DFT results

Formula	Functional	Singlet energy relative to the triplet [eV]
NV⁻ center in 3C-SiC with one side and one back C atom under (+2, +2, 0)% strain	r2SCAN energies of spin-polarised determinants	0.054
NV⁻ in diamond with cap Ge+Ge at (+1, +1, 0)% strain, 0.57% ¹³C	r2SCAN broken-symmetry total energies	0.078